Simulation summary

## V3Ga2N (P4132), F substituting for N, 1 in 4
r2SCAN results
D(E) averaged from about 0.4 eV below to about 0.4 eV above E_F: 0.638 states/eV per atom

## VSe (Cmcm), Ta dopant on a vanadium site, substitution level 1/16
r2SCAN results
calculated largest energy gap near the Fermi level: 0.583 eV
calculated energy gap between occupied and unoccupied states: 0.583 eV